Calculated properties

With rev-vdW-DF2, we obtain for Mn substituting for Ru in Ru3Pt [P63/mmc] (16.7% Mn) a density of states within about 0.4 eV of the Fermi level of 1.035 states/eV per atom, a spin polarisation near the Fermi level of 19.26 %, a net spin moment of the cell of 1.839 μB and a largest spin moment on one atom of 2.371 μB.
Calculations on tetragonal NbVFe₂ [P4/mmm] with r2SCAN+rVV10 (remark: doubtful) yield a density of states within about 0.4 eV of the Fermi level of 0.816 states/eV per atom, a spin polarisation near the Fermi level of 17.05 % and a largest spin moment on one atom of 2.294 μB.